Simulation summary

With r²SCAN, we obtain for NbRhGe (F-43m) a frequency ω of the strongest infrared-active mode of 243 cm-1, an IR intensity of the most intense mode of 1583 km/mol, a sum of IR intensities of 1601 km/mol and an ω$_{LO}$,max of 290 cm-1. Calculations on Rb$_2$(N$_3$)I (P4/mbm) with r²SCAN+rVV10 and r²SCAN yield a frequency ω of the strongest infrared-active mode of 2106 cm-1, an IR intensity of the most intense mode of 1697 km/mol, a sum of IR intensities of 1989 km/mol and an ω$_{LO}$,max of 2129 cm-1. Calculations on Rb$_2$Ti$_4$O$_9$ (C2/m) with r²SCAN yield a frequency ω of the strongest infrared-active mode of 415 cm-1, an IR intensity of the most intense mode of 4449 km/mol, a sum of IR intensities of 18903 km/mol and an ω$_{LO}$,max of 941 cm-1. With r²SCAN, we obtain for KF (Pm-3m) a frequency ω of the strongest infrared-active mode of 164 cm-1, an IR intensity of the most intense mode of 312 km/mol, a sum of IR intensities of 312 km/mol and an ω$_{LO}$,max of 323 cm-1. When KF (Fm-3m) is measured, the zone-centre LO phonon is 330 cm⁻¹. With r²SCAN+rVV10 and r²SCAN, we obtain for rock-salt PbSe (Fm-3m) a frequency ω of the strongest infrared-active mode of 44 cm-1, an IR intensity of the most intense mode of 1205 km/mol, a sum of IR intensities of 1205 km/mol and an ω$_{LO}$,max of 148 cm-1. Experimentally, it has a zone-centre LO phonon of 133 cm⁻¹ (NaCl type, 300 K). With r²SCAN+rVV10 and HSE06, we obtain for C$_{12}$H$_8$MnN$_4$S$_2$ (C2/c) a frequency ω of the strongest infrared-active mode of 2105 cm-1, an IR intensity of the most intense mode of 2067 km/mol, a sum of IR intensities of 4702 km/mol and an ω$_{LO}$,max of 3222 cm-1. With r²SCAN+rVV10 and r²SCAN, we obtain for Sr$_2$MgBiSb (Cmc2$_1$) a frequency ω of the strongest infrared-active mode of 123 cm-1, an IR intensity of the most intense mode of 201 km/mol, a sum of IR intensities of 1045 km/mol and an ω$_{LO}$,max of 264 cm-1. With r²SCAN+rVV10 and r²SCAN, we obtain for BaTeSe$_3$ (Pnma) a frequency ω of the strongest infrared-active mode of 125 cm-1, an IR intensity of the most intense mode of 280 km/mol, a sum of IR intensities of 872 km/mol and an ω$_{LO}$,max of 238 cm-1. Calculations on SrCa$_2$WO$_6$ (R3) with r²SCAN yield a frequency ω of the strongest infrared-active mode of 357 cm-1, an IR intensity of the most intense mode of 2688 km/mol, a sum of IR intensities of 9625 km/mol and an ω$_{LO}$,max of 786 cm-1. Calculations on perovskite NaMnF$_3$ with r²SCAN+U and HSE06 yield a frequency ω of the strongest infrared-active mode of 384 cm-1, an IR intensity of the most intense mode of 174 km/mol, a sum of IR intensities of 1069 km/mol and an ω$_{LO}$,max of 501 cm-1. With r²SCAN, we obtain for SrTiO$_3$ (P2$_1$/m) a frequency ω of the strongest infrared-active mode of 691 cm-1, an IR intensity of the most intense mode of 790 km/mol, a sum of IR intensities of 4320 km/mol and an ω$_{LO}$,max of 904 cm-1. Calculations on Ca$_2$La$_3$Sb$_3$O$_{14}$ (R-3m) with r²SCAN yield a frequency ω of the strongest infrared-active mode of 315 cm-1, an IR intensity of the most intense mode of 5771 km/mol, a sum of IR intensities of 17786 km/mol and an ω$_{LO}$,max of 723 cm-1. With r²SCAN, we obtain for SrZnAsO (P-3m1) a frequency ω of the strongest infrared-active mode of 349 cm-1, an IR intensity of the most intense mode of 999 km/mol, a sum of IR intensities of 2057 km/mol and an ω$_{LO}$,max of 491 cm-1. Calculations on Cs$_2$Mn$_3$S$_4$ (Ibam) with r²SCAN+rVV10 and HSE06 yield a frequency ω of the strongest infrared-active mode of 286 cm-1, an IR intensity of the most intense mode of 548 km/mol, a sum of IR intensities of 1715 km/mol and an ω$_{LO}$,max of 337 cm-1. With r²SCAN, we obtain for Nd4Cu2O7 (C2/m) a frequency ω of the strongest infrared-active mode of 337 cm-1, an IR intensity of the most intense mode of 2023 km/mol, a sum of IR intensities of 9527 km/mol and an ω$_{LO}$,max of 659 cm-1. Calculations on Ba3Hf2MoO9 (C2/m) with r²SCAN+U and HSE06 yield a frequency ω of the strongest infrared-active mode of 195 cm-1, an IR intensity of the most intense mode of 2753 km/mol, a sum of IR intensities of 18879 km/mol and an ω$_{LO}$,max of 798 cm-1. With r²SCAN+U and HSE06, we obtain for LuV$_2$O$_6$ (P-1) a frequency ω of the strongest infrared-active mode of 782 cm-1, an IR intensity of the most intense mode of 1588 km/mol, a sum of IR intensities of 11609 km/mol and an ω$_{LO}$,max of 947 cm-1. Calculations on Au$_2$(Se$_2$O$_5$)(SeO$_3$)$_2$ (C2/c) with r²SCAN yield a frequency ω of the strongest infrared-active mode of 664 cm-1, an IR intensity of the most intense mode of 1736 km/mol, a sum of IR intensities of 9502 km/mol and an ω$_{LO}$,max of 914 cm-1. Calculations on suolunite (Ca2Si2O5(OH)2·H2O) (Fdd2) with r²SCAN yield a frequency ω of the strongest infrared-active mode of 2798 cm-1, an IR intensity of the most intense mode of 2464 km/mol, a sum of IR intensities of 16840 km/mol and an ω$_{LO}$,max of 3276 cm-1. With r²SCAN+rVV10 and r²SCAN, we obtain for rock-salt KBr (Fm-3m) a frequency ω of the strongest infrared-active mode of 125 cm-1, an IR intensity of the most intense mode of 135 km/mol, a sum of IR intensities of 135 km/mol and an ω$_{LO}$,max of 169 cm-1. Experiment gives KBr (Fm-3m) a zone-centre LO phonon of 168 cm⁻¹ (Raman scattering). Calculations on Ba3ZnPtO6 (R-3c) with r²SCAN yield a frequency ω of the strongest infrared-active mode of 539 cm-1, an IR intensity of the most intense mode of 1711 km/mol, a sum of IR intensities of 6554 km/mol and an ω$_{LO}$,max of 609 cm-1. With r²SCAN+U and HSE06, we obtain for CoV5O12 (P1) a frequency ω of the strongest infrared-active mode of 669 cm-1, an IR intensity of the most intense mode of 9315 km/mol, a sum of IR intensities of 19947 km/mol and an ω$_{LO}$,max of 963 cm-1. Calculations on Ag$_2$MgTiS$_4$ (I-4) with r²SCAN yield a frequency ω of the strongest infrared-active mode of 407 cm-1, an IR intensity of the most intense mode of 1597 km/mol, a sum of IR intensities of 3294 km/mol and an ω$_{LO}$,max of 450 cm-1. With r²SCAN, we obtain for CaLaAl$_3$O$_7$ (Cmm2) a frequency ω of the strongest infrared-active mode of 777 cm-1, an IR intensity of the most intense mode of 1193 km/mol, a sum of IR intensities of 8051 km/mol and an ω$_{LO}$,max of 947 cm-1.